Calculated properties

Calculations on a surface Mo atom (bonded to 10 Mo, and to C of the adsorbate; level with the adsorbate-free surface's top heavy atom) beside intact adsorbed CF3COOH on pristine Mo(110) (adsorbed at an areal density of 0.89/nm²) with r2SCAN+rVV10 yield a smallest bonded Mo–Mo distance of 2.66 Å, a length of the longest molybdenum–molybdenum bond of 3.28 Å and a Mo–C bond length to the adsorbate of 2.21 Å.